{"formula": "SrAg2GaS4", "sg": "I-42m, tetragonal", "case": "(1 0 0) surface, 6.7 Å thick", "xc": "HSE06", "remark": "doubtful: it includes the strain energy of another functional's geometry", "specific surface energy [J/m²]": 0.4}
{"formula": "NiCuIn3", "sg": "P3m1, trigonal", "case": "Pb substitutional on In (next to 3 Cu, 6 In and 2 Ni), substitution level 1/18", "xc": "r²SCAN", "lattice parameter a [Å]": 4.486, "lattice parameter c [Å]": 5.301, "mean dopant–neighbour distance over the 11 closest atoms [Å]": 3.027, "volume change per atom [%]": 1.265}
{"formula": "CaPb4S5", "sg": "I4/m", "case": "neutral H interstitial, 40-atom cell, from the pure elements", "xc": "r²SCAN", "remark": "doubtful", "defect formation enthalpy ΔHf [eV]": 1.6}
{"formula": "Sc6TaO12", "sg": "R-3, rhombohedral", "case": "(11-20) surface, 9.2 Å thick", "xc": "r²SCAN+rVV10", "electron affinity (EA) [eV]": 1.8}
{"formula": "AlN", "sg": "F-43m", "case": "Ag substituting for Al, 1 in 27", "xc": "PBEsol+U", "net μ_spin per cell [Bohr magnetons]": 2, "maximum local spin moment [Bohr magnetons]": 0.348}
{"formula": "Ca2MnBr6", "case": "neutral Ca vacancy in a sheet, periodic cell with 27 atoms", "xc": "LDA", "net μ_spin per cell [Bohr magnetons]": 13, "maximum local spin moment [Bohr magnetons]": 4.767}
{"formula": "selenium dioxide", "sg": "Pmc21, orthorhombic", "xc": "HSE06+D3", "50th-percentile optical transition energy [eV]": 9.161}
{"formula": "Sr3GeO", "sg": "Imma, orthorhombic", "xc": "r²SCAN", "lattice parameter a [Å]": 7.119, "b-axis lattice constant [Å]": 10.10, "lattice parameter c [Å]": 7.157}